one silicon atom on suspended defect-free monolayer 1H-WS2
functional: r²SCAN+rVV10
remark: bonds of the sheet break open; the atom probably desorbs more easily than it passes; assumes that the spin changes freely
zero-point correction to the barrier to pass through the sheet from where it lands: 0.04 eV